Formula; Theory; Energy per unit interface area [J m-2]
film of Ti₅Ge₃ on H-terminated diamond(001); DFT-r2SCAN; 2.03
film of PdTe on Si(001); DFT-r2SCAN; 0.40
film of VCoSi on β-Ga₂O₃(100); DFT-r2SCAN; 0.92
film of PdSn₃ on H-terminated diamond(110); DFT-r2SCAN; -0.40